Simulation summary

crystal	functional	interface energy [J/m²]
Si(111) contacted by WRh3	r2SCAN	-1.19
ZnO(000-1) contacted by AuGa2	r2SCAN	0.73